Relaxed structures from a DFT study of these cases:
- the Ir-N pair (Ir on Cu's site and interstitial N) in Cu (Fm-3m); 108-site supercell
- Ir on Cu's site in Cu (Fm-3m); 108-site supercell
- interstitial N in Cu (Fm-3m); 108-site supercell

They can include metastable forms, forms that only their symmetry keeps from distorting, and reference structures, such as a clean host or a free molecule. Many lattices were held, and may come from another functional. Learned potentials proposed many of the starting structures, and made any amorphous part.

A supercell with Ir in place of Cu and interstitial N (107 Cu, 1 Ir and 1 N atoms), relaxed in r2SCAN:
109
Lattice="0 0 10.7158 10.7158 0 0 0 10.7158 0" pbc="T T T"
Cu 1.786 0 1.786
Cu 5.206 0 1.803
N 7.144 0 1.831
Cu 9.081 0 1.803
Cu 0.033 1.813 1.79
Cu 3.539 1.813 1.79
Cu 7.144 1.938 1.803
Cu 1.786 3.585 1.791
Cu 5.331 3.605 1.79
Cu 8.957 3.605 1.79
Cu 0.013 5.358 1.791
Cu 3.558 5.358 1.791
Cu 7.144 5.358 1.786
Cu 1.786 7.13 1.791
Cu 5.331 7.111 1.79
Cu 8.957 7.111 1.79
Cu 7.144 8.778 1.803
Cu 0.033 8.903 1.79
Cu 3.539 8.903 1.79
Cu 0.027 0 3.596
Cu 3.545 0 3.596
Cu 1.786 1.801 3.589
Cu 5.329 1.815 3.603
Cu 8.959 1.815 3.603
Cu 0.011 3.582 3.581
Cu 3.561 3.582 3.581
Cu 7.144 3.599 3.596
Cu 1.786 5.358 3.579
Cu 5.343 5.358 3.589
Cu 8.944 5.358 3.589
Cu 0.011 7.133 3.581
Cu 3.561 7.133 3.581
Cu 7.144 7.117 3.596
Cu 1.786 8.915 3.589
Cu 5.329 8.901 3.603
Cu 8.959 8.901 3.603
Cu 7.144 0 3.736
Cu 1.786 0 5.361
Cu 5.33 0 5.389
Cu 8.958 0 5.389
Cu 0.01 1.796 5.368
Cu 3.562 1.796 5.368
Cu 7.144 1.814 5.389
Cu 1.786 3.581 5.36
Cu 5.348 3.582 5.368
Cu 8.94 3.582 5.368
Cu 0.009 5.358 5.36
Cu 3.563 5.358 5.36
Cu 7.144 5.358 5.361
Cu 1.786 7.135 5.36
Cu 5.348 7.134 5.368
Cu 8.94 7.134 5.368
Cu 0.01 8.92 5.368
Cu 3.562 8.92 5.368
Cu 7.144 8.902 5.389
Cu 0.024 0 7.136
Cu 3.548 0 7.136
Cu 7.144 0 7.146
Cu 1.786 1.798 7.134
Cu 5.339 1.805 7.141
Cu 8.949 1.805 7.141
Cu 0.011 3.583 7.137
Cu 3.561 3.583 7.137
Cu 7.144 3.596 7.136
Cu 1.786 5.358 7.136
Cu 5.346 5.358 7.134
Cu 8.942 5.358 7.134
Cu 0.011 7.133 7.137
Cu 3.561 7.133 7.137
Cu 7.144 7.12 7.136
Cu 1.786 8.918 7.134
Cu 5.339 8.911 7.141
Cu 8.949 8.911 7.141
Cu 1.786 0 8.916
Cu 5.306 0 8.879
Cu 8.982 0 8.879
Cu 0.026 1.802 8.911
Cu 3.546 1.802 8.911
Cu 7.144 1.838 8.879
Cu 1.786 3.585 8.917
Cu 5.342 3.598 8.911
Cu 8.945 3.598 8.911
Cu 0.013 5.358 8.917
Cu 3.559 5.358 8.917
Cu 7.144 5.358 8.916
Cu 1.786 7.131 8.917
Cu 5.342 7.118 8.911
Cu 8.945 7.118 8.911
Cu 0.026 8.914 8.911
Cu 3.546 8.914 8.911
Cu 7.144 8.878 8.879
Ir 7.144 0 10.6
Cu 0.029 0 10.696
Cu 3.543 0 10.696
Cu 1.786 1.802 10.704
Cu 5.304 1.84 10.683
Cu 8.984 1.84 10.683
Cu 0.016 3.588 10.707
Cu 3.556 3.588 10.707
Cu 7.144 3.601 10.696
Cu 1.786 5.358 10.709
Cu 5.341 5.358 10.704
Cu 8.946 5.358 10.704
Cu 0.016 7.128 10.707
Cu 3.556 7.128 10.707
Cu 7.144 7.115 10.696
Cu 1.786 8.913 10.704
Cu 5.304 8.876 10.683
Cu 8.984 8.876 10.683

A supercell with Ir in place of Cu and interstitial N (107 Cu, 1 Ir and 1 N atoms), relaxed in r2SCAN:
109
Lattice="0 0 10.7158 10.7158 0 0 0 10.7158 0" pbc="T T T"
Cu 1.812 0.02 1.79
Cu 5.315 0.017 1.812
Cu 8.96 0.132 1.816
Cu 0.033 1.819 1.791
Cu 3.564 1.801 1.791
Cu 7.127 1.829 1.812
Cu 1.797 3.578 1.789
Cu 5.342 3.58 1.791
Cu 8.936 3.579 1.793
Cu 0.023 5.334 1.789
Cu 3.566 5.347 1.789
Cu 7.124 5.332 1.79
Cu 8.932 7.011 1.788
Cu 1.81 7.121 1.789
Cu 5.325 7.11 1.791
Cu 0.133 8.927 1.788
Cu 3.565 8.923 1.793
Cu 7.012 8.9 1.816
N 8.933 8.927 1.789
Cu 0.03 0.028 3.602
Cu 3.568 0.014 3.592
Cu 7.119 0.025 3.61
Cu 1.796 1.801 3.583
Cu 5.343 1.801 3.589
Cu 8.935 1.819 3.605
Cu 0.016 3.575 3.588
Cu 3.568 3.576 3.58
Cu 7.13 3.576 3.592
Cu 5.343 5.348 3.583
Cu 8.932 5.334 3.595
Cu 1.793 5.351 3.579
Cu 0.026 7.118 3.598
Cu 3.569 7.128 3.588
Cu 7.116 7.114 3.602
Cu 1.81 8.927 3.595
Cu 5.325 8.925 3.605
Cu 8.932 8.927 3.704
Cu 1.794 0.008 5.366
Cu 5.345 0.008 5.371
Cu 8.934 0.02 5.384
Cu 0.011 1.801 5.368
Cu 3.566 1.8 5.364
Cu 7.136 1.799 5.371
Cu 1.791 3.577 5.363
Cu 5.344 3.578 5.364
Cu 8.933 3.578 5.369
Cu 7.136 5.35 5.366
Cu 0.007 5.351 5.365
Cu 3.567 5.353 5.363
Cu 1.793 7.137 5.365
Cu 5.343 7.133 5.368
Cu 8.932 7.121 5.382
Cu 0.023 8.927 5.382
Cu 3.566 8.927 5.369
Cu 7.124 8.926 5.384
Cu 0.02 0.014 7.14
Cu 3.564 0.008 7.136
Cu 7.131 0.012 7.141
Cu 1.792 1.8 7.138
Cu 5.342 1.802 7.131
Cu 8.935 1.801 7.136
Cu 0.008 3.576 7.14
Cu 3.566 3.578 7.138
Cu 7.136 3.58 7.136
Cu 8.933 5.347 7.138
Cu 1.791 5.353 7.139
Cu 5.344 5.352 7.138
Cu 0.016 7.128 7.141
Cu 3.568 7.136 7.14
Cu 7.13 7.124 7.14
Cu 1.797 8.927 7.138
Cu 5.342 8.924 7.136
Cu 8.936 8.923 7.137
Cu 1.799 0.008 8.917
Cu 5.32 0.007 8.892
Cu 8.956 0.017 8.887
Cu 0.017 1.801 8.915
Cu 3.559 1.802 8.914
Cu 7.137 1.824 8.892
Cu 1.792 3.578 8.916
Cu 5.342 3.585 8.914
Cu 8.935 3.58 8.914
Cu 0.011 5.348 8.915
Cu 7.136 5.344 8.917
Cu 3.566 5.352 8.916
Cu 1.796 7.133 8.915
Cu 5.343 7.126 8.915
Cu 8.935 7.11 8.897
Cu 0.033 8.925 8.897
Cu 3.564 8.924 8.914
Cu 7.127 8.903 8.887
Cu 8.96 8.9 10.584
Cu 0.038 0.025 10.691
Cu 3.569 0.012 10.703
Ir 7.111 0.033 10.683
Cu 1.799 1.799 10.707
Cu 5.32 1.824 10.709
Cu 8.956 1.829 10.699
Cu 0.02 3.576 10.702
Cu 3.564 3.58 10.708
Cu 7.131 3.575 10.703
Cu 1.794 5.35 10.708
Cu 5.345 5.344 10.707
Cu 8.934 5.332 10.696
Cu 0.03 7.114 10.688
Cu 3.568 7.124 10.702
Cu 7.119 7.106 10.691
Cu 1.812 8.926 10.696
Cu 5.315 8.903 10.699

A supercell with Ir in place of Cu and interstitial N (107 Cu, 1 Ir and 1 N atoms), relaxed in r2SCAN:
109
Lattice="0 0 10.7158 10.7158 0 0 0 10.7158 0" pbc="T T T"
Ir 7.181 0 0.022
Cu 10.695 0 0.024
Cu 1.758 1.812 0.028
Cu 5.361 1.833 0.025
Cu 8.955 1.828 0.013
Cu 3.568 3.599 0.021
Cu 7.153 3.591 0.006
Cu 10.713 3.59 0.007
Cu 1.777 5.358 0.014
Cu 5.367 5.358 0.013
Cu 8.934 5.358 0.006
Cu 3.568 7.117 0.021
Cu 7.153 7.125 0.006
Cu 10.713 7.125 0.007
Cu 1.758 8.904 0.028
Cu 5.361 8.883 0.025
Cu 8.955 8.887 0.013
Cu 3.565 0 0.129
Cu 1.762 0 1.815
Cu 5.356 0 1.83
Cu 8.962 0 1.832
Cu 3.562 1.81 1.817
Cu 7.155 1.819 1.82
Cu 10.714 1.801 1.804
Cu 1.779 3.586 1.8
Cu 5.36 3.59 1.802
Cu 8.936 3.589 1.8
Cu 3.569 5.358 1.798
Cu 7.152 5.358 1.796
Cu 10.713 5.358 1.799
Cu 1.779 7.13 1.8
Cu 5.36 7.126 1.802
Cu 8.936 7.127 1.8
Cu 3.562 8.906 1.817
Cu 7.155 8.897 1.82
Cu 10.714 8.915 1.804
Cu 0 0 3.584
Cu 3.567 0 3.579
Cu 7.154 0 3.578
Cu 1.773 1.803 3.577
Cu 5.366 1.805 3.577
Cu 8.937 1.799 3.583
Cu 3.57 3.584 3.575
Cu 7.151 3.586 3.578
Cu 10.714 3.583 3.576
Cu 1.783 5.358 3.574
Cu 5.36 5.358 3.577
Cu 8.935 5.358 3.576
Cu 3.57 7.132 3.575
Cu 7.151 7.129 3.578
Cu 10.714 7.133 3.576
Cu 1.773 8.913 3.577
Cu 5.366 8.911 3.577
Cu 8.937 8.916 3.583
Cu 1.77 0 5.336
Cu 5.377 0 5.331
Cu 8.931 0 5.345
Cu 3.57 1.809 5.334
Cu 7.154 1.797 5.348
Cu 10.711 1.799 5.349
Cu 1.783 3.584 5.349
Cu 5.363 3.586 5.348
Cu 3.572 5.358 5.349
Cu 10.714 5.358 5.35
Cu 1.783 7.132 5.349
Cu 5.363 7.13 5.348
Cu 3.57 8.907 5.334
Cu 7.154 8.919 5.348
Cu 10.711 8.917 5.349
Cu 8.934 3.584 5.351
Cu 7.153 5.358 5.352
Cu 8.934 7.132 5.351
Cu 3.579 0 7.014
Cu 7.169 0 7.115
Cu 10.691 0 7.107
Cu 1.761 1.814 7.113
Cu 5.378 1.817 7.11
Cu 8.935 1.806 7.121
Cu 3.571 3.598 7.122
Cu 7.154 3.586 7.133
Cu 10.711 3.586 7.132
Cu 1.776 5.358 7.128
Cu 5.368 5.358 7.126
Cu 8.934 5.358 7.133
Cu 3.571 7.118 7.122
Cu 7.154 7.13 7.133
Cu 10.711 7.13 7.132
Cu 1.761 8.902 7.113
Cu 5.378 8.899 7.11
Cu 8.935 8.91 7.121
Cu 1.63 0 8.918
N 3.534 0 8.927
Cu 5.449 0 8.906
Cu 8.964 0 8.901
Cu 7.165 1.823 8.908
Cu 10.697 1.819 8.924
Cu 3.557 1.916 8.926
Cu 1.764 3.603 8.926
Cu 5.371 3.601 8.924
Cu 8.933 3.591 8.923
Cu 3.569 5.358 8.927
Cu 7.152 5.358 8.926
Cu 10.708 5.358 8.925
Cu 1.764 7.113 8.926
Cu 5.371 7.114 8.924
Cu 8.933 7.124 8.923
Cu 3.557 8.799 8.926
Cu 7.165 8.893 8.908
Cu 10.697 8.897 8.924
